{"formula": "iridium", "sg": "Fm3̄m", "case": "[11̄2] step on the (110) surface, no reconstruction, monolayer-high, from the (13 11 1̄) vicinal surface with 13.3 Å wide terraces", "xc": "r2SCAN+rVV10 on rescaled PBEsol geometries", "remark": "rough, as it depends on the slab's thickness; such dipoles came out smaller than the few measured ones", "dipole moment per step-edge period μ_step (positive for a work function decrease) [D]": -0.014}
{"formula": "cobalt", "sg": "P6₃/mmc", "case": "ledge along [12̄10] characteristic of vicinal planes tilted towards (101̄0) from the (101̄1) face, one-layer step derived from non-reconstructed vicinal (202̄1), 8.0 Å terraces capped by a narrowly spaced plane pair, energetically preferred edge termination at the PBEsol level, its lowest-coordination site being Co with 8 nearest neighbors", "xc": "PBEsol", "remark": "such dipoles came out smaller than the few measured ones", "dipole moment per step-edge period μ_step (positive for a work function decrease) [D]": 0.039}
{"formula": "tungsten disilicide", "case": "[001] step on the (110) surface, C11b structure, unreconstructed, monolayer step, from the vicinal (320) surface with 11.3 Å terraces", "xc": "RPBE on rescaled PBEsol geometries", "remark": "such dipoles came out smaller than the few measured ones", "dipole moment per step-edge period μ_step (positive for a work function decrease) [D]": -0.438}
{"formula": "nickel disilicide", "case": "open [112̄] step on the (111) surface, fluorite-type, no reconstruction, one-trilayer-high step from the (597) vicinal surface, 13.3 Å wide terraces with full Si-Ni-Si termination, edge termination ranked third in stability by PBEsol at the midpoint of the chemical potential range, minimum coordination number 4 (on Ni), Si-deficient by 1 atom per period with respect to the crystal and its terraces", "xc": "r2SCAN+rVV10 on rescaled PBEsol geometries", "remark": "rough, as it depends on the slab's thickness; such dipoles came out smaller than the few measured ones", "dipole moment per step-edge period μ_step (positive for a work function decrease) [D]": 0.011}
{"formula": "titanium nitride", "sg": "Fm3̄m", "case": "close-packed ledge of type B (triangular microfacet) on the (111) surface, Ti-terminated,, monolayer-high unreconstructed step from the (553) vicinal surface, terrace width 11.2 Å, most stable edge termination in PBEsol for μ midway between the elemental limits, lowest-coordinated edge atom Ti (CN 3), N excess of 0.67 atoms per step period over bulk plus terraces", "xc": "LDA on rescaled PBEsol geometries", "remark": "such dipoles came out smaller than the few measured ones", "dipole moment per step-edge period μ_step (positive for a work function decrease) [D]": 0.377}